[r²SCAN + spin-orbit coupling] orthorhombic AgZnPS4 (Pna21), free carriers (electrons): Seebeck coefficient at 300 K (doping 1e+18 per cm³) = -577 μV/K, Seebeck coefficient at 300 K (doping 1e+19 per cm³) = -380 μV/K, Seebeck coefficient at 300 K (doping 1e+20 per cm³) = -196 μV/K, Seebeck coefficient at 300 K (doping 1e+21 per cm³) = -67 μV/K
[HSE06 + spin-orbit coupling] trigonal GaGeAsS (P3m1), free carriers (electrons): Seebeck coefficient at 300 K (doping 1e+18 per cm³) = -465 μV/K, Seebeck coefficient at 300 K (doping 1e+19 per cm³) = -288 μV/K, Seebeck coefficient at 300 K (doping 1e+20 per cm³) = -149 μV/K, Seebeck coefficient at 300 K (doping 1e+21 per cm³) = -52 μV/K